a single Mo adatom on Al(111) with Si in a quarter of its top layer was studied in DFT (PBEsol) (remark: the same calculation in r2SCAN+rVV10 missed its lab check on metal adatoms; the adatom is metastable, as it's lower once it enters or rearranges the surface; the added element's arrangement is assumed), where its E$_{b}$ of the adatom relative to the free atom (negative = bound) equals -5.028 eV.
Within RPBE, Pt adatom on Pt(111), ε$_{biax}$ = +3% (remark: the same calculation in r2SCAN+rVV10 missed its lab check on metal adatoms; the program warned about an electronic state) is found to have an E$_{b}$ of the adatom relative to the free atom (negative = bound) of -4.233 eV.
a single W adatom on the Cu_0.75Bi_0.25 top layer of Cu(111) was studied in r2SCAN+rVV10 (remark: this method missed its lab check on metal adatoms; the adatom is metastable, as it's lower once it enters or rearranges the surface; functionals disagree on its spin; the added element's arrangement is assumed), where its E$_{b}$ of the adatom relative to the free atom (negative = bound) equals -3.628 eV.